Computed values

According to HSE06 hybrid DFT, a (11-20) slab of Cd<sub>4</sub>ZnSe<sub>2</sub>Te<sub>3</sub> [R3m] (4.4 Å slab) has an electron affinity of 3.2 eV.